Calculated properties

a-In–Ga–Zn–O with cation ratio In:Ga:Zn = 5:1:3, Zn atom (bonded to 4 O; 3.60 Å from the defect) at interstitial H (charge +1; as a hydroxyl; nearest metals In at 2.5 Å, In at 2.5 Å, In at 3.0 Å, In at 3.0 Å and In at 3.0 Å) / r2SCAN (remark: not checked against measurements; a learned potential made the glass; without the cell's charged background, about 0.2 eV higher per unit of positive charge; with the core hole its sign may differ) / initial-state ΔBE(Zn 1s) vs. the Zn mean in the defect-free film -0.19 eV / initial-state contribution to the Zn 1s binding energy shift, referenced to the same atom with no defect present -0.01 eV
a-In–Ga–Zn–O with cation ratio In:Ga:Zn = 1:3:2, Zn atom (bonded to 4 O at 1.90 to 1.98 Å), defect-free, melt-quenched sample 1 / LAK on r2SCAN geometries (remark: such values missed their lab check; a learned potential made the glass) / electric quadrupole interaction constant C_Q(⁶⁷Zn) -15.7 MHz
single nickel atom on free-standing graphene with a C monovacancy under a 6% biaxial tensile strain / HSE06+rVV10 on r2SCAN+rVV10 geometries (remark: the same calculation in r2SCAN+rVV10 missed its lab check; the saddle is unconfirmed) / relative energy of the permeation transition state (reference: isolated atom) -5.99 eV / energy change from an adatom on the pristine sheet to the transition state for crossing the sheet -4.76 eV
α-quartz silicon dioxide, defect pair of B substituting for Si and Ga substituting for Si, charge -1, spin 1/2, about C1 symmetry, nucleus: Ga with 4 O at 1.78 to 1.91 Å, part of the defect, 1.91 Å from the atom with the most spin / r2SCAN on HSE06 geometries (remark: the isotropic part lacks core polarization; in a test radical the isotropic part was over 25% off the all-electron value) / Fermi contact term for ⁶⁹Ga -81.7 MHz / ⁶⁹Ga anisotropic hyperfine parameter b (A∥ = a + 2b) 1.92 MHz